Simulation summary

D024 TiPt3(0001) surface (space group No. 194), 15.7 Å film | HSEsol | calculated band-gap energy: 0.0 eV
PtSe4 (space group No. 14) | r2SCAN+D3(BJ)+SOC | calculated band-gap energy: 0.0 eV
NbO2(001) surface (space group No. 14), 5.1 Å film | HSE06 | calculated band-gap energy: 1.3 eV; vs lab value: bulk NbO2 (I41/a): band gap = 0.88 eV
Rb2NaRhBr6(11-20) surface (space group No. 164), 11.0 Å film | HSE12s | calculated band-gap energy: 3.1 eV